Simulation summary

With r2SCAN meta-GGA, we obtain for the (100) surface of TaFe2Pt (I-4m2) (7.4 Å film) a net magnetic moment μ of 1.16 μB/atom.

With r2SCAN meta-GGA, we obtain for Mn₆BSiGe (P6̄, #174) a cell volume per atom of 12.4 Å³ per atom.

With r2SCANh, we obtain for the point defect O_Cl (next to 1 Au) in AuCuCs₂Cl₆ (I4/mmm, #139) (1 in 18) a computed largest E_g near the Fermi energy of 1.819 eV, a computed HOMO-LUMO energy gap ΔE_HL of 0.600 eV, a total magnetization of the cell of 1 μ_B and a maximum site-projected spin moment of 0.575 μ_B.

Calculations on Ti substituting for Zr in Zr2V3Ru (P63/mmc) (1 in 12) with r2SCAN+SOC yield an electronic density of states near the Fermi level (within about 0.4 eV) of 0.953 states/eV per atom.

With SevenNet-l3i5 (machine-learned potential), we obtain for ZrSrO₃ (C2/c, #15) a heat of formation of -3.15 eV per atom. In experiments on ZrSrO3 (Pnma), the formation enthalpy is -1767.3 kJ/mol (298 K).

With GGA-PBEsol, we obtain for GaTi₂N(112̄0) (R3m, #160) (4.4 Å film) a computed band gap of 0.00 eV.

Calculations on Os₃ZrB₂ (P6/mmm, #191) with GGA-PBEsol yield a cell volume per atom of 12.7 Å³ per atom.

With DFT-LDA, we obtain for the point defect Ga_Si in Ni₂ZrSi₂ (I4/mmm, #139) (25% Ga) an electronic density of states near the Fermi level (within about 0.4 eV) of 0.679 states/eV per atom.